Computed values

Q: What does DFT (LDA) give for CoNiMn2 in #187 (constrained to the CoNiPt2 lattice)?
A: The electronic density of states near the Fermi level (within about 0.2 eV) is 1.411 states/eV per atom, the spin polarization P close to the Fermi level is -45.08 % and the largest local spin magnetic moment μ_spin is 3.378 μB.

Task: estimate the hybrid DFT (HSE06) result for SrIrIn in #62.
Answer: electronic density of states near the Fermi level (within about 0.4 eV) 0.385 states/eV per atom

Q: What does DFT-PBEsol give for Pt2PdFe9 in #123 (-1.5% uniaxial deformation along [001], cell otherwise fixed)?
A: The average nearest-neighbor distance is 2.576 Å, the shortest Fe nearest-neighbour distance is 2.573 Å and the longest Fe–neighbour distance in the first coordination sphere is 2.598 Å.

Q: What does vdW-DF2 give for Cu2CdGeS2Te2 in #40 (biaxially strained by +2.4% in the (100) plane, cell otherwise fixed)?
A: The electronic density of states near the Fermi level (within about 0.4 eV) is 0.201 states/eV per atom.